First-principles data

With DFT-r2SCAN, we obtain for TiTa2Mo in Immm a width of the photon-energy interval showing hyperbolic behaviour of 0.00 eV, a chroma in the L*a*b* color space of 5, a perceptual lightness L* of 76.9, an a* value of 5, a CIELAB yellow-blue coordinate b* of 2 and a lowest principal plasma energy of 4.80 eV.
Calculations on sylvanite (AgAuTe4) with DFT-r2SCAN yield a width of the photon-energy interval showing hyperbolic behaviour of 0.00 eV, a chroma in the L*a*b* color space of 5.1, a perceptual lightness L* of 80, an a* value of -3, a CIELAB yellow-blue coordinate b* of 4 and an integrated solar absorptance A_sol of an optically flat surface of 45 %.
With DFT-r2SCAN, we obtain for parkerite-type Rh3Bi2S2 a width of the photon-energy interval showing hyperbolic behaviour of 0.00 eV, a chroma in the L*a*b* color space of 3, a perceptual lightness L* of 76.7, an a* value of 0.00, a CIELAB yellow-blue coordinate b* of 3 and a lowest principal plasma energy of 1.86 eV.
Calculations on Sc6GeTe5 in C2/m, no. 12 with r2SCAN+rVV10 yield a width of the photon-energy interval showing hyperbolic behaviour of 0.00 eV, a chroma in the L*a*b* color space of 3, a perceptual lightness L* of 62.6, an a* value of -3, a CIELAB yellow-blue coordinate b* of 0.0 and a lowest principal plasma energy of 2.87 eV.
With DFT-r2SCAN, we obtain for Sr2PtAs2 in C2/m, no. 12 a width of the photon-energy interval showing hyperbolic behaviour of 0.45 eV, a chroma in the L*a*b* color space of 4, a perceptual lightness L* of 65.9, an a* value of 1, a CIELAB yellow-blue coordinate b* of -3 and a lowest principal plasma energy of 0.81 eV.
With r2SCAN+rVV10, we obtain for IrGa2 in Fm-3m, no. 225 a width of the photon-energy interval showing hyperbolic behaviour of 0.00 eV, a chroma in the L*a*b* color space of 7, a perceptual lightness L* of 81, an a* value of 3, a CIELAB yellow-blue coordinate b* of 6 and a lowest principal plasma energy of 7.73 eV.
Calculations on In5Te3 in Cmcm, no. 63 with r2SCAN+rVV10 yield a width of the photon-energy interval showing hyperbolic behaviour of 0.00 eV, a chroma in the L*a*b* color space of 2, a perceptual lightness L* of 82, an a* value of -1, a CIELAB yellow-blue coordinate b* of -2 and a lowest principal plasma energy of 2.12 eV.
Calculations on Hg5Se4S in R3m, no. 160 with r2SCAN+rVV10 yield a width of the photon-energy interval showing hyperbolic behaviour of 0.00 eV, a chroma in the L*a*b* color space of 4, a perceptual lightness L* of 64, an a* value of -4, a CIELAB yellow-blue coordinate b* of 1 and an integrated solar absorptance A_sol of an optically flat surface of 70 %.
With DFT-r2SCAN, we obtain for α-Ta5Si3 in I4/mcm a width of the photon-energy interval showing hyperbolic behaviour of 0.00 eV, a chroma in the L*a*b* color space of 2, a perceptual lightness L* of 78, an a* value of 1, a CIELAB yellow-blue coordinate b* of 2 and a lowest principal plasma energy of 2.45 eV.
Calculations on ScFeAl in Amm2, no. 38 with DFT-r2SCAN yield a width of the photon-energy interval showing hyperbolic behaviour of 0.00 eV, a chroma in the L*a*b* color space of 6, a perceptual lightness L* of 79, an a* value of 0.00, a CIELAB yellow-blue coordinate b* of 6 and a lowest principal plasma energy of 2.18 eV.
Calculations on Pd6Ag3Ge in C2/m, no. 12 with DFT-r2SCAN yield a width of the photon-energy interval showing hyperbolic behaviour of 0.00 eV, a chroma in the L*a*b* color space of 3.8, a perceptual lightness L* of 81, an a* value of 0.00, a CIELAB yellow-blue coordinate b* of 4 and a lowest principal plasma energy of 4.91 eV.
With DFT-r2SCAN, we obtain for MgPd8 in I4/mmm, no. 139 a width of the photon-energy interval showing hyperbolic behaviour of 0.00 eV, a chroma in the L*a*b* color space of 4, a perceptual lightness L* of 86, an a* value of 0.00, a CIELAB yellow-blue coordinate b* of 4 and a lowest principal plasma energy of 5.46 eV.